DFT results

Q: What does LAK on r²SCAN geometries give for a Ga atom (neighbours O at 1.81, 1.85 and 1.86 Å; H at 1.80 Å; nearest metal Zn at 2.86 Å; 1.65 Å from the defect) at an O vacancy holding one H (charge 0; as H on metal; the missing O was bonded to 2 Ga and 1 Zn; nearest metals Ga at 1.7 Å, Ga at 1.9 Å, Zn at 2.3 Å, Zn at 3.0 Å and Zn at 3.3 Å) in amorphous Ga-Zn-O with Ga:Zn = 1:1 (remark: not checked against measurements; a learned potential made the glass; it may ionize in a larger cell; the isotropic part lacks core polarization; this form is never the stable one in HSE06)?
A: The isotropic hyperfine parameter for ⁶⁹Ga is 881 MHz, the ⁶⁹Ga hyperfine tensor principal component with the smallest absolute value is 840 MHz, the intermediate-magnitude principal component of the gallium-69 hyperfine interaction is 844 MHz and the largest-magnitude ⁶⁹Ga A-tensor principal component is 959 MHz.

Q: What does DFT-r2SCAN give for a Ga atom (neighbours O at 1.88, 1.93 and 1.97 Å; H at 1.84 Å; nearest metal Ga at 2.93 Å; 1.84 Å from the defect) with the most spin in its sphere at an O vacancy with one H 3.0 Å away (charge 0; as H on metal; the missing O was bonded to 2 Ga and 2 Zn; the metals nearest to the vacant site are Ga at 1.9 Å, Zn at 2.1 Å, Ga at 2.1 Å, Zn at 3.2 Å and Ga at 3.2 Å) in amorphous Ga-Zn-O with Ga:Zn = 2:1 (remark: not checked against measurements; a learned potential made the glass; this method's Ga and In couplings were 30 to 70% too small in two measured radicals; the isotropic part lacks core polarization; this form is never the stable one in HSE06)?
A: The isotropic hyperfine parameter for ⁶⁹Ga is 2312 MHz, the ⁶⁹Ga hyperfine tensor principal component with the smallest absolute value is 2244 MHz, the intermediate-magnitude principal component of the gallium-69 hyperfine interaction is 2249 MHz and the largest-magnitude ⁶⁹Ga A-tensor principal component is 2444 MHz.